DFT results

Formula & Symmetry & System & Method & Net spin on all the Cl atoms [electrons] & Net spin on all the O atoms [electrons] & Net spin on all the Zr atoms [electrons] \\
\hline
monoclinic ZrO2 & P21/c & Cl on O's site next to a vacancy of O, charge -2, spin 1/2, on the O site with 4 Zr at a mean 2.21 Å and the O site with 3 Zr at a mean 2.09 Å, about C1 symmetry & HSE & 0.01 & 0.26 & 0.73 \\